First-principles data

## TlBa2NbO6 [R-3], (21-31) surface
r²SCAN results
specific surface energy: 1.09 J/m²

## orthorhombic AlBiBa2Te3Se2 [Pnma, #62]
r²SCAN results
ρ: 5.56 g/cm^3
energy relative to the most stable decomposition products: 37 meV/atom
cohesive energy: 3.76 eV/atom